{"compound": "4H-SiC", "system": "complex of substitutional O on the C site and substitutional As on the Si site, 4H polytype, charge +2, spin 1/2, on the hexagonal site of C and the quasi-cubic site of Si, about Cs symmetry, nucleus: C with 3 Si at 1.89 to 1.90 Å and 1 As at 1.90 Å, 1.9 Å from the atom with the most spin", "method": "DD-PBE0 on HSE06 geometries", "¹³C isotropic hyperfine parameter a_iso [MHz]": 8.46, "dipolar ¹³C hyperfine coupling constant T (A∥ = a_iso + 2T) [MHz]": 8.72, "spin density integrated over the atom's Voronoi cell [electrons]": 0.079}